Calculated properties

When ZnIn$_{2}$Te$_{3}$S [#1] is calculated with r²SCAN+rVV10, the shear modulus is 17.8 GPa, the Young's modulus is 45.2 GPa, the Poisson ratio is 0.27, the density is 5.43 g/cm³, the hydrostatic bulk modulus is 32.2 GPa and the universal anisotropy index is 1.3. We ran DFT (r2SCAN) on BaSrLaBiO6 [Pc] and found that its shear modulus is 44.2 GPa, its Young's modulus is 117 GPa, its Poisson ratio is 0.32, its density is 6.77 g/cm³, its hydrostatic bulk modulus is 107 GPa and its universal anisotropy index is 0.41. When Li6CoO4 [P42/nmc] is calculated with r²SCAN+U, the shear modulus is 61.6 GPa, the Young's modulus is 152 GPa, the Poisson ratio is 0.23, the density is 2.80 g/cm³, the hydrostatic bulk modulus is 94.3 GPa and the universal anisotropy index is 0.01. When Ca$_{8}$In$_{2}$Sn [#12] is calculated with DFT (r2SCAN), the shear modulus is 17.8 GPa, the Young's modulus is 43.9 GPa, the Poisson ratio is 0.23, the density is 3.03 g/cm³, the hydrostatic bulk modulus is 26.9 GPa and the universal anisotropy index is 0.94. When SrTe2F10 [C2/c] is calculated with r²SCAN+rVV10, the shear modulus is 15.7 GPa, the Young's modulus is 41.5 GPa, the Poisson ratio is 0.32, the density is 4.94 g/cm³, the hydrostatic bulk modulus is 37.2 GPa and the universal anisotropy index is 1.8. When KIrZnH6 [P312] is calculated with DFT (r2SCAN), the shear modulus is 15.7 GPa, the Young's modulus is 41.7 GPa, the Poisson ratio is 0.33, the density is 4.68 g/cm³, the hydrostatic bulk modulus is 37.1 GPa and the universal anisotropy index is 2.6. When Hf9Mo4B [P63/mmc] is calculated with DFT (r2SCAN), the shear modulus is 68.3 GPa, the Young's modulus is 178 GPa, the Poisson ratio is 0.30, the density is 12.4 g/cm³, the hydrostatic bulk modulus is 150 GPa and the universal anisotropy index is 0.05. We ran DFT (r2SCAN) on Sr$_{2}$RhO$_{4}$ [#142] and found that its shear modulus is 58.5 GPa, its Young's modulus is 153 GPa, its Poisson ratio is 0.31, its density is 5.93 g/cm³, its hydrostatic bulk modulus is 131 GPa and its universal anisotropy index is 0.26. We ran r²SCAN+U on LuMnO$_{3}$ [#185] and found that its shear modulus is 80.1 GPa, its Young's modulus is 209 GPa, its Poisson ratio is 0.30, its density is 7.72 g/cm³, its hydrostatic bulk modulus is 172 GPa and its universal anisotropy index is 0.46. When PtRuO$_{4}$ [#14] is calculated with DFT (r2SCAN), the shear modulus is 100 GPa, the Young's modulus is 267 GPa, the Poisson ratio is 0.33, the density is 9.31 g/cm³, the hydrostatic bulk modulus is 255 GPa and the universal anisotropy index is 3.8. We ran r²SCAN+rVV10 on C$_{14}$H$_{16}$CdN$_{2}$O$_{6}$ [#14] and found that its shear modulus is 5.5 GPa, its Young's modulus is 14.9 GPa, its Poisson ratio is 0.37, its density is 1.92 g/cm³, its hydrostatic bulk modulus is 15.4 GPa and its universal anisotropy index is 2.7. When SrSc4 [I4/mmm] is calculated with DFT (r2SCAN), the shear modulus is 22.0 GPa, the Young's modulus is 55.2 GPa, the Poisson ratio is 0.25, the density is 3.00 g/cm³, the hydrostatic bulk modulus is 36.8 GPa and the universal anisotropy index is 0.98. We ran r²SCAN+rVV10 on C$_{15}$H$_{30}$O$_{4}$ [#1] and found that its shear modulus is 6.1 GPa, its Young's modulus is 16.2 GPa, its Poisson ratio is 0.32, its density is 1.28 g/cm³, its hydrostatic bulk modulus is 14.7 GPa and its universal anisotropy index is 4.4. When Sr6NiRu2O12 [C2/m] is calculated with r²SCAN+U, the shear modulus is 69.1 GPa, the Young's modulus is 175 GPa, the Poisson ratio is 0.27, the density is 5.65 g/cm³, the hydrostatic bulk modulus is 126 GPa and the universal anisotropy index is 0.04. We ran DFT (r2SCAN) on rhombohedral RhYF6 [R-3, #148] and found that its shear modulus is 19.9 GPa, its Young's modulus is 43.2 GPa, its Poisson ratio is 0.09, its density is 4.33 g/cm³, its hydrostatic bulk modulus is 13.0 GPa and its universal anisotropy index is 5.5. We ran DFT (r2SCAN) on Zr$_{3}$V$_{2}$Ge$_{3}$ [#193] and found that its shear modulus is 82.0 GPa, its Young's modulus is 203 GPa, its Poisson ratio is 0.24, its density is 7.05 g/cm³, its hydrostatic bulk modulus is 129 GPa and its universal anisotropy index is 0.46.